Simulation summary

With optB88-vdW, we obtain for the cadmium lanthanum oxide CdLa3O (Pm-3m) a volume of 26.2 Å³ per atom. Calculations on LaPdGa5 (P4/mmm) with MS1 yield a volume of 19.5 Å³ per atom.